compound, symmetry, system, theory, longest distance from Sc to its first shell of neighbours [Å], strain normal to the (001) plane [%]
LaYScGaC, "Pmmm, no. 47", -0.8% biaxial strain in the (001) plane, r²SCAN, 2.252, 0.426